Simulation summary

Task: estimate the PBEsol on r2SCAN+rVV10 geometries result for a slab model of the tetragonal HfO2 (101) surface (P42/nmc, free-standing, 6 cation layers) (indices based on a 3.6 × 3.6 × 5.2 Å cell, 2 H2O uptake on each face, 2 La on the Hf sublattice with 1 O vacancy per 45 Å² cell, dopants in the innermost layers) (remark: not checked against measurements; the doped film is only metastable).
Answer: dopant solution energy (source: hexagonal La2O3, sink: monoclinic HfO2) -0.176 eV per La

Task: estimate the one-shot HSE06 on r2SCAN+rVV10 orbitals and geometries result for a free-standing (001) slab of monoclinic (P21/c) Hf0.5Zr0.5O2 with 6 cation layers (Hf and Zr in alternate planes, 2×1 cell, bare, doped with 1 La for Hf and 1 interstitial H per 53 Å² cell, dopants in the second cation layer at the face with the lower vacuum level before doping) (remark: not checked against measurements; includes a move of the H to the surface).
Answer: solution energy relative to hexagonal La2O3, H2O and monoclinic HfO2 0.235 eV per La